DFT results

[r2SCAN+rVV10] hydroxylated (0001) surface of wurtzite ZnO with 5.6 bridging OH groups per nm², surface Zn atom (bonded to 4 O; 1.3 Å below the adsorbate-free surface's top heavy atom; one of 2 alike) beside the adsorbed product of the step O-H* + InCp → O-In* + CpH, θ = 0.92 nm⁻² (remark: the slab has an unscreened polarization field; the product may have lower forms): shortest Zn–O bond length = 1.97 angstrom, length of the longest zinc–oxygen bond = 2.05 angstrom